According to CCSD(T)//PBE0-D3(BJ), the gas-phase reaction [GaMe2(NMe2)]2 → 2 GaMe2(NMe2) (remark: not checked against measurements) has a 298 K dissociation enthalpy of 196.1 kJ/mol.
At the rev-vdW-DF2//PBE0-D3(BJ) level, the gas-phase reaction Al2(CH3)6 → 2 Al(CH3)3 (remark: not checked against measurements) shows a Δ_dissH(298 K) of 77.3 kJ/mol.
At the PBE0-D3(BJ) level, the gas-phase reaction [ZnCl(OiPr)]2 → 2 ZnCl(OiPr) (remark: not checked against measurements) shows a 298 K dissociation enthalpy of 184.8 kJ/mol and an entropy of reaction at 298 K and 1 bar of 177 J/(mol K).
At the ωB97M-V//PBE0-D3(BJ) level, the gas-phase reaction W2O2F8 → 2 WOF4 (remark: not checked against measurements) shows a Δ_dissH(298 K) of 62.0 kJ/mol.
At the CCSD(T)//PBE0-D3(BJ) level, the gas-phase reaction Zr2Cl8 → 2 ZrCl4 (remark: not checked against measurements) shows a Δ_dissH(298 K) of 43.0 kJ/mol.
At the ωB97M-V//PBE0-D3(BJ) level, the gas-phase reaction [AlEt3]2 → 2 AlEt3 shows a 298 K dissociation enthalpy of 96.1 kJ/mol, a ΔGr at 298 K and 1 bar of 30 kJ/mol, a ΔGr at 500 K and 1 bar of -12 kJ/mol and a ΔGr at 700 K and 1 bar of -52 kJ/mol.
According to ωB97M(2)//PBE0-D3(BJ), the gas-phase reaction Hf2Cl8 → 2 HfCl4 (remark: not checked against measurements) has a Δ_dissH(298 K) of 41.8 kJ/mol.
According to PBE0-D3(BJ), the gas-phase reaction [BiF3]2 → 2 BiF3 (remark: not checked against measurements) has a 298 K dissociation enthalpy of 70.6 kJ/mol and an entropy of reaction at 298 K and 1 bar of 153 J/(mol K).
According to ωB97M-V//PBE0-D3(BJ) in PySCF, the gas-phase reaction [BeEt2]2 → 2 BeEt2 (remark: not checked against measurements) has a 298 K dissociation enthalpy of 94.8 kJ/mol.
According to PBE0-D3(BJ), the gas-phase reaction [CaEt2]2 → 2 CaEt2 (remark: not checked against measurements) has a 298 K dissociation enthalpy of 245.2 kJ/mol and an entropy of reaction at 298 K and 1 bar of 209 J/(mol K).
At the optB88-vdW//PBE0-D3(BJ) level, the gas-phase reaction Rh2Cl2(PF3)4 → 2 RhCl(PF3)2 (remark: not checked against measurements) shows a Δ_dissH(298 K) of 208.3 kJ/mol.
At the ωB97M(2)//PBE0-D3(BJ) level, the gas-phase reaction [AlMe2(OtBu)]2 → 2 AlMe2(OtBu) (remark: not checked against measurements) shows a 298 K dissociation enthalpy of 256.3 kJ/mol.
According to ωB97M(2)//PBE0-D3(BJ), the gas-phase reaction [ZnMe(OH)]2 → 2 ZnMe(OH) (remark: not checked against measurements) has a 298 K dissociation enthalpy of 140.2 kJ/mol.
At the ωB97M-V//PBE0-D3(BJ) level, the gas-phase reaction [Sb(OEt)3]2 → 2 Sb(OEt)3 (remark: not checked against measurements) shows a 298 K dissociation enthalpy of 66.9 kJ/mol, a ΔGr at 298 K and 1 bar of -5 kJ/mol, a ΔGr at 500 K and 1 bar of -54 kJ/mol and a ΔGr at 700 K and 1 bar of -102 kJ/mol.
According to r²SCAN-D4//PBE0-D3(BJ), the gas-phase reaction [Mg(SiH3)2]2 → 2 Mg(SiH3)2 (remark: not checked against measurements) has a 298 K dissociation enthalpy of 97.5 kJ/mol.
According to ωB97M-V//PBE0-D3(BJ), the gas-phase reaction [AlMe2(NMe2)]2 → 2 AlMe2(NMe2) (remark: not checked against measurements) has a 298 K dissociation enthalpy of 231.2 kJ/mol, a ΔGr at 298 K and 1 bar of 163 kJ/mol, a ΔGr at 500 K and 1 bar of 121 kJ/mol and a ΔGr at 700 K and 1 bar of 80 kJ/mol.
At the ωB97M-V//PBE0-D3(BJ) level, the gas-phase reaction [Al(OMe)3]2 → 2 Al(OMe)3 (remark: not checked against measurements) shows a 298 K dissociation enthalpy of 265.4 kJ/mol, a ΔGr at 298 K and 1 bar of 208 kJ/mol, a ΔGr at 500 K and 1 bar of 168 kJ/mol and a ΔGr at 700 K and 1 bar of 129 kJ/mol.
At the PBE0-D3(BJ) level, the gas-phase reaction [ZnH2]2 → 2 ZnH2 (remark: not checked against measurements) shows a 298 K dissociation enthalpy of 52.4 kJ/mol and an entropy of reaction at 298 K and 1 bar of 113 J/(mol K).
At the ωB97M(2)//PBE0-D3(BJ) level, the gas-phase reaction [AlMe2F]2 → 2 AlMe2F shows a 298 K dissociation enthalpy of 180.0 kJ/mol.
At the CCSD(T)//PBE0-D3(BJ) level, the gas-phase reaction [Lu(OMe)3]2 → 2 Lu(OMe)3 (remark: not checked against measurements) shows a 298 K dissociation enthalpy of 289.7 kJ/mol.
According to ωB97M-V//PBE0-D3(BJ), the gas-phase reaction [Al(vinyl)3]2 → 2 Al(vinyl)3 (remark: not checked against measurements) has a 298 K dissociation enthalpy of 98.6 kJ/mol, a ΔGr at 298 K and 1 bar of 47 kJ/mol, a ΔGr at 500 K and 1 bar of 12 kJ/mol and a ΔGr at 700 K and 1 bar of -22 kJ/mol.
At the ωB97M(2)//PBE0-D3(BJ) level, the gas-phase reaction [AlCl2(OH)]2 → 2 AlCl2(OH) (remark: not checked against measurements) shows a 298 K dissociation enthalpy of 260.4 kJ/mol.
At the PBE0-D3(BJ) level, the gas-phase reaction [GaH2Et]2 → 2 GaH2Et (remark: not checked against measurements) shows a 298 K dissociation enthalpy of 112.4 kJ/mol and an entropy of reaction at 298 K and 1 bar of 194 J/(mol K).
According to ωB97M-V//PBE0-D3(BJ), the gas-phase reaction [Zn(SiMe3)2]2 → 2 Zn(SiMe3)2 (remark: not checked against measurements; the dimer is a loose pair) has a 298 K dissociation enthalpy of 68.2 kJ/mol, a ΔGr at 298 K and 1 bar of 4 kJ/mol, a ΔGr at 500 K and 1 bar of -43 kJ/mol and a ΔGr at 700 K and 1 bar of -90 kJ/mol.